Computed values

At the DSH level, Ge substituting for Bi (site 1 of 2) in KNaMg2Bi2 (P4mm) (1 in 8) (remark: doubtful) shows a net spin magnetisation per cell of 1 μB.
At the rMS-RPBEl level, Br substituting for Se (site 3 of 8) in Hf2ZrSnSe8 (P3m1) (1 in 24) (remark: doubtful: the moment doesn't fit the electron count, so bands are partly filled on this k-mesh) shows a net spin magnetisation per cell of 0.605 μB and a maximum local spin moment of 0.107 μB.
According to HSE, the point defect Mn<sub>Zr</sub> (next to 4 Hf and 8 Zr) in Zr<sub>6</sub>HfMg (P4/mmm, No. 123) (substituted fraction x = 1/24) (remark: doubtful) has a net spin magnetisation per cell of 3.731 μB.
According to r²SCAN, the point defect Te<sub>I</sub> in KRbBrI (P4/mmm, No. 123) (substituted fraction x = 1/8) has a net spin magnetisation per cell of 0.998 μB and a maximum local spin moment of 0.455 μB.
According to LDA, the point defect Sn<sub>Ta</sub> in trirutile-type nickel tantalate (substituted fraction x = 1/8) (remark: doubtful: the moment doesn't fit the electron count, so bands are partly filled on this k-mesh) has a net spin magnetisation per cell of 7.307 μB and a maximum local spin moment of 1.566 μB.
According to GGA-PBEsol, the point defect Fe<sub>Ga</sub> in chalcopyrite silver gallium diselenide (I-42d, No. 122) (25% Fe-doped) (remark: doubtful: the moment doesn't fit the electron count, so bands are partly filled on this k-mesh) has a net spin magnetisation per cell of 4.624 μB and a maximum local spin moment of 3.302 μB.
According to LDA, the point defect Ba<sub>Rb</sub> (9-fold site) in RbBr<sub>4</sub> (P1, No. 1) (substituted fraction x = 1/6) has a net spin magnetisation per cell of 1 μB and a maximum local spin moment of 0.181 μB.
At the r²SCAN level, Cr substituting for V in a sheet of HfZrVS6 (1 in 4) (remark: doubtful: the moment doesn't fit the electron count, so bands are partly filled on this k-mesh) shows a net spin magnetisation per cell of 5.153 μB and a maximum local spin moment of 2.817 μB.
According to r2SCAN+D4, the point defect Cu<sub>Zn</sub> (site 1 of 2) in Zn<sub>3</sub>Cd<sub>2</sub>O<sub>5</sub> (Imm2, No. 44) (substituted fraction x = 1/9) has a net spin magnetisation per cell of 1.003 μB and a maximum local spin moment of 0.658 μB.
At the r2SCAN+rVV10 level, a neutral Sr vacancy in Sr3NiPtO6 (R-3c) (44-atom cell) shows a net spin magnetisation per cell of 10 μB and a maximum local spin moment of 1.866 μB.
According to r2SCAN+rVV10, Si substituting for Bi (site 2 of 3) in nevskite (BiSe) (P-3m1) (5.56% Si) (remark: doubtful: the moment doesn't fit the electron count, so bands are partly filled on this k-mesh) has a net spin magnetisation per cell of 0.556 μB and a maximum local spin moment of 0.067 μB.
At the TASK level, Bi substituting for Pt in half-Heusler TiPtGe (F-43m) (25% Bi) (remark: doubtful: the moment doesn't fit the electron count, so bands are partly filled on this k-mesh) shows a net spin magnetisation per cell of 3.32 μB and a maximum local spin moment of 0.635 μB.
At the WC level, the point defect In<sub>Sn</sub> in SnNiF<sub>6</sub> (R-3, No. 148) (substituted fraction x = 1/4) shows a net spin magnetisation per cell of 9 μB and a maximum local spin moment of 1.834 μB.
According to r²SCAN, a neutral Al vacancy in Al2SnO5 (Cmcm) (48-atom cell) has a net spin magnetisation per cell of 3 μB and a maximum local spin moment of 0.735 μB.
At the rVV10 level, the point defect Al<sub>Ti</sub><sup>0</sup> in Al<sub>2</sub>TiCl<sub>8</sub> (C2/c, No. 15) (44-atom supercell) shows a net spin magnetisation per cell of 7 μB and a maximum local spin moment of 1.589 μB.
At the GGA-PBEsol level, the point defect V<sub>H</sub><sup>0</sup> in sodium aluminium hydride (I4<sub>1</sub>/a, No. 88) (60-atom supercell) shows a net spin magnetisation per cell of 1 μB and a maximum local spin moment of 0.056 μB.
At the r²SCAN level, Y substituting for Ba in BaOsF6 (R-3m) (1 in 4) shows a net spin magnetisation per cell of 7 μB and a maximum local spin moment of 1.152 μB.
At the OFR2 level, Ag substituting for Zn in LiNbO3-type ZnTiO3 (R3c) (25% Ag) shows a net spin magnetisation per cell of 0.999 μB and a maximum local spin moment of 0.379 μB.
At the GGA-PBEsol level, the point defect Ni<sub>Cu</sub> in chalcopyrite copper aluminium diselenide (10% Ni-doped) shows a net spin magnetisation per cell of 1 μB and a maximum local spin moment of 0.668 μB.
According to r2SCAN+D4, the point defect Ga<sub>Sb</sub><sup>0</sup> in AlGa<sub>3</sub>P<sub>3</sub>Sb (Pmm2, No. 25) (32-atom supercell) (remark: doubtful: the moment doesn't fit the electron count, so bands are partly filled on this k-mesh) has a net spin magnetisation per cell of 0.667 μB and a maximum local spin moment of 0.081 μB.
According to r2SCAN+D3(BJ)-ATM, the point defect V<sub>Y</sub><sup>0</sup> (site 1 of 2) in Y<sub>2</sub>H<sub>2</sub>ClI<sub>3</sub> (P3m1, No. 156) (32-atom supercell) (remark: doubtful: the moment doesn't fit the electron count, so bands are partly filled on this k-mesh) has a net spin magnetisation per cell of 2.556 μB and a maximum local spin moment of 0.245 μB.
At the r2SCAN+D3(BJ)-ATM level, Na substituting for Ba (site 2 of 2) in BaTiO3 (C2221) (1 in 6) shows a net spin magnetisation per cell of 1 μB and a maximum local spin moment of 0.477 μB.
At the DD-RSH-CAM level, the point defect Ge<sub>P</sub> (next to 4 Ga) in AlGa<sub>5</sub>P<sub>4</sub>Sb<sub>2</sub> (Pmm2, No. 25) (substituted fraction x = 1/8) (remark: doubtful) shows a net spin magnetisation per cell of 0.500 μB and a maximum local spin moment of 0.057 μB.
At the r²SCAN level, Si substituting for Ga (site 1 of 2) in Cs3GaP2 (P21/c) (1 in 8) shows a net spin magnetisation per cell of 1 μB and a maximum local spin moment of 0.146 μB.
According to GGA-PBEsol, the point defect Li<sub>Ge</sub> in monoclinic indium germanate (substituted fraction x = 1/6) has a net spin magnetisation per cell of 3 μB and a maximum local spin moment of 0.715 μB.
At the GGA-PBEsol level, the point defect Bi<sub>Sn</sub> (6-fold site) in Sn<sub>2</sub>SrTe<sub>3</sub> (Pmc2<sub>1</sub>, No. 26) (substituted fraction x = 1/8) (remark: doubtful: the moment doesn't fit the electron count, so bands are partly filled on this k-mesh) shows a net spin magnetisation per cell of 0.538 μB and a maximum local spin moment of 0.096 μB.
At the PBEsol+SOC level, the point defect Ge<sub>Se</sub> in B3 beryllium selenide (substituted fraction x = 1/27) shows a net spin magnetisation per cell of 1.982 μB, a maximum local spin moment of 0.507 μB and a maximum absolute local orbital moment of 0.035 μB.
According to rVV10, the point defect P<sub>S</sub> (site 1 of 4) in TiZr<sub>2</sub>HfS<sub>8</sub> (P-3m1, No. 164) (substituted fraction x = 1/24) (remark: doubtful) has a net spin magnetisation per cell of 0.118 μB and a maximum local spin moment of 0.030 μB.
At the r²SCAN level, the point defect In<sub>Ge</sub> (3-fold site) in Hf<sub>2</sub>Ge<sub>3</sub>SiN<sub>8</sub> (Cm, No. 8) (substituted fraction x = 1/6) shows a net spin magnetisation per cell of 0.938 μB and a maximum local spin moment of 0.131 μB.
According to TASK, Co substituting for Mg in MgAl2O4 spinel (Fd-3m) (1 in 8) has a net spin magnetisation per cell of 3.009 μB and a maximum local spin moment of 2.671 μB.
At the r²SCAN level, a neutral Be-on-P antisite (site 2 of 4) in BeP2 (P21/c) (24-atom cell) shows a net spin magnetisation per cell of 1 μB and a maximum local spin moment of 0.176 μB.
According to LDA, Mg substituting for W in 2H-WS2 (P63/mmc) (1 in 8) (remark: doubtful: the moment doesn't fit the electron count, so bands are partly filled on this k-mesh) has a net spin magnetisation per cell of 0.560 μB and a maximum local spin moment of 0.116 μB.